DFT results

the reaction Mo(NH)F* + H* → Mo(NH)* + HF* on Mo/N-terminated β-Mo2N(001) | harmonic transition-state theory on rev-vdW-DF2 (remark: this method missed its lab check on barriers; the barrier may be far too high, as the path may not begin at the reactant's lowest pose) | log10 of the forward rate constant in s⁻¹ (200 °C, per site at unit coverages) -16.8 | log10 of the forward rate constant in s⁻¹ (300 °C, per site at unit coverages) -11.4 | log10 of the forward rate constant in s⁻¹ (400 °C, per site at unit coverages) -7.6